Formula  Symmetry  Functional  Result
Ga2InNi  Cmcm  r²SCAN  absorptive part of the interband relative permittivity at 0.5 eV 51; absorptive part of the interband relative permittivity at 0.75 eV 49; absorptive part of the interband relative permittivity at 1 eV 58; absorptive part of the interband relative permittivity at 1.25 eV 50; absorptive part of the interband relative permittivity at 1.5 eV 44; absorptive part of the interband relative permittivity at 2 eV 34
C3Mo2Ta2  C2/m  r²SCAN  absorptive part of the interband relative permittivity at 0.5 eV 55; absorptive part of the interband relative permittivity at 0.75 eV 42; absorptive part of the interband relative permittivity at 1 eV 39; absorptive part of the interband relative permittivity at 1.25 eV 37; absorptive part of the interband relative permittivity at 1.5 eV 29; absorptive part of the interband relative permittivity at 2 eV 25
B2CCaPt2  I4/mmm  r²SCAN  absorptive part of the interband relative permittivity at 0.5 eV 35; absorptive part of the interband relative permittivity at 0.75 eV 19; absorptive part of the interband relative permittivity at 1 eV 18; absorptive part of the interband relative permittivity at 1.25 eV 18; absorptive part of the interband relative permittivity at 1.5 eV 20; absorptive part of the interband relative permittivity at 2 eV 17
TbRuB2  Pnma  r²SCAN  absorptive part of the interband relative permittivity at 3 eV 15; absorptive part of the interband relative permittivity at 5 eV 9.9
BaN3V  Cmcm  r²SCAN  absorptive part of the interband relative permittivity at 0.5 eV 3.7; absorptive part of the interband relative permittivity at 0.75 eV 4.5; absorptive part of the interband relative permittivity at 1 eV 6.4; absorptive part of the interband relative permittivity at 1.25 eV 8.3; absorptive part of the interband relative permittivity at 1.5 eV 12; absorptive part of the interband relative permittivity at 2 eV 15
AgAuPt2Sc4  R-3m  r²SCAN  absorptive part of the interband relative permittivity at 3 eV 5.2; absorptive part of the interband relative permittivity at 5 eV 13
LaPtSi  I4_1md  r²SCAN  absorptive part of the interband relative permittivity at 0.5 eV 54; absorptive part of the interband relative permittivity at 0.75 eV 46; absorptive part of the interband relative permittivity at 1 eV 41; absorptive part of the interband relative permittivity at 1.25 eV 25; absorptive part of the interband relative permittivity at 1.5 eV 18; absorptive part of the interband relative permittivity at 2 eV 11
GaScZnZr  F-43m  r²SCAN  absorptive part of the interband relative permittivity at 0.5 eV 44; absorptive part of the interband relative permittivity at 0.75 eV 34; absorptive part of the interband relative permittivity at 1 eV 34; absorptive part of the interband relative permittivity at 1.25 eV 39; absorptive part of the interband relative permittivity at 1.5 eV 32; absorptive part of the interband relative permittivity at 2 eV 23
Ga4La2Rh5  Fmmm  r²SCAN  absorptive part of the interband relative permittivity at 3 eV 10; absorptive part of the interband relative permittivity at 5 eV 7.0
CuGaNiTi  F-43m  r²SCAN  absorptive part of the interband relative permittivity at 0.5 eV 7.6; absorptive part of the interband relative permittivity at 0.75 eV 38; absorptive part of the interband relative permittivity at 1 eV 43; absorptive part of the interband relative permittivity at 1.25 eV 32; absorptive part of the interband relative permittivity at 1.5 eV 22; absorptive part of the interband relative permittivity at 2 eV 13
NiPd3Te8  C2/m  r2SCAN+rVV10  absorptive part of the interband relative permittivity at 3 eV 6.9; absorptive part of the interband relative permittivity at 5 eV 3.8
AgInPtRh  F-43m  r²SCAN  absorptive part of the interband relative permittivity at 0.5 eV 16; absorptive part of the interband relative permittivity at 0.75 eV 27; absorptive part of the interband relative permittivity at 1 eV 37; absorptive part of the interband relative permittivity at 1.25 eV 26; absorptive part of the interband relative permittivity at 1.5 eV 21; absorptive part of the interband relative permittivity at 2 eV 17
Au8GaSi2  C2/m  r²SCAN  absorptive part of the interband relative permittivity at 0.5 eV 110; absorptive part of the interband relative permittivity at 0.75 eV 89; absorptive part of the interband relative permittivity at 1 eV 67; absorptive part of the interband relative permittivity at 1.25 eV 54; absorptive part of the interband relative permittivity at 1.5 eV 40; absorptive part of the interband relative permittivity at 2 eV 19
Ag3AlY  P2_1/m  r²SCAN  absorptive part of the interband relative permittivity at 3 eV 9.9; absorptive part of the interband relative permittivity at 5 eV 5.9
CaPPt3  P4mm  r²SCAN  absorptive part of the interband relative permittivity at 0.5 eV 23; absorptive part of the interband relative permittivity at 0.75 eV 22; absorptive part of the interband relative permittivity at 1 eV 20; absorptive part of the interband relative permittivity at 1.25 eV 25; absorptive part of the interband relative permittivity at 1.5 eV 34; absorptive part of the interband relative permittivity at 2 eV 19
Ru2Ir3  P21/m  r²SCAN  absorptive part of the interband relative permittivity at 3 eV 28; absorptive part of the interband relative permittivity at 5 eV 8.3
Se3Sn2  R-3c  r2SCAN+rVV10  absorptive part of the interband relative permittivity at 0.5 eV 50; absorptive part of the interband relative permittivity at 0.75 eV 18; absorptive part of the interband relative permittivity at 1 eV 5.7; absorptive part of the interband relative permittivity at 1.25 eV 1.9; absorptive part of the interband relative permittivity at 1.5 eV 4.0; absorptive part of the interband relative permittivity at 2 eV 9.7
Ba2In5Mg3  P-4m2  r²SCAN  absorptive part of the interband relative permittivity at 0.5 eV 46; absorptive part of the interband relative permittivity at 0.75 eV 29; absorptive part of the interband relative permittivity at 1 eV 25; absorptive part of the interband relative permittivity at 1.25 eV 23; absorptive part of the interband relative permittivity at 1.5 eV 28; absorptive part of the interband relative permittivity at 2 eV 21
CaNi5Si2  Immm  r²SCAN  absorptive part of the interband relative permittivity at 3 eV 8.9; absorptive part of the interband relative permittivity at 5 eV 5.6
Mn2Hg5  P4/mbm  r²SCAN  absorptive part of the interband relative permittivity at 3 eV 13; absorptive part of the interband relative permittivity at 5 eV 3.8
PS3Sc4  Pm-3m  r²SCAN  absorptive part of the interband relative permittivity at 0.5 eV 13; absorptive part of the interband relative permittivity at 0.75 eV 3.1; absorptive part of the interband relative permittivity at 1 eV 2.0; absorptive part of the interband relative permittivity at 1.25 eV 1.7; absorptive part of the interband relative permittivity at 1.5 eV 1.7; absorptive part of the interband relative permittivity at 2 eV 1.7
ZrTiMoPd  F-43m  r²SCAN  absorptive part of the interband relative permittivity at 3 eV 20; absorptive part of the interband relative permittivity at 5 eV 12
3R-CaGe2  -  r²SCAN  absorptive part of the interband relative permittivity at 3 eV 24; absorptive part of the interband relative permittivity at 5 eV 8.8
CaRu4Y5  P4/mmm  r²SCAN  absorptive part of the interband relative permittivity at 0.5 eV 70; absorptive part of the interband relative permittivity at 0.75 eV 34; absorptive part of the interband relative permittivity at 1 eV 21; absorptive part of the interband relative permittivity at 1.25 eV 18; absorptive part of the interband relative permittivity at 1.5 eV 14; absorptive part of the interband relative permittivity at 2 eV 12